DFT results

crystal & space group & method & remark & formation energy [eV per atom] \\
\hline
CsKGe2Bi2 & P3m1 & r²SCAN & - & -0.24 \\
Pd6MnZr & P4/mmm, No. 123 & LDA & doubtful: it includes the strain energy of another functional's geometry & -0.48 \\
Sc3Ti3P2As3Sb & Cm & HSE06 & - & -1.21 \\
RhCo7 & I4/mmm, No. 139 & TM & doubtful: it includes the strain energy of another functional's geometry & 0.07 \\
Ru3LiC & Pm-3m, No. 221 & MS-PBEl & - & 0.35 \\
SnAgZr & P-62m, No. 189 & GGA-PBEsol & - & -0.27 \\
Cu2Ca2PAs & P-6m2, No. 187 & LDA & - & -0.90 \\
CuRhAl4 & Cmmm & GGA-PBEsol & - & -0.45 \\
HfSi3C4 & Amm2, No. 38 & LDA & doubtful: it includes the strain energy of another functional's geometry & -0.03 \\
TlGaF6 & R-3, No. 148 & RPA@r²SCAN & - & -2.32 \\
Sn2Ba7Li2P12O40 & P-1, No. 2 & r²SCAN+rVV10 & - & -2.77 \\
OsBaF6 & R-3m, No. 166 & GGA-PBEsol & - & -2.52 \\
SnZnPt2Ca & P4/nmm, No. 129 & r²SCAN & - & -0.76 \\
Pt2ZrSSe5 & P3m1, No. 156 & r²SCAN & doubtful: it includes the strain energy of another functional's geometry & -0.81 \\
Nb3Ir3Ge2Si & P-62m & LAK & doubtful: it includes the strain energy of another functional's geometry & -0.65 \\
LuKO2 & P63/mmc, No. 194 & r²SCAN & - & -3.05 \\